Calculated properties

DFT (r2SCAN) gives Sc5NiAg4 in P4/mmm, #123 a B_0 of 93 GPa.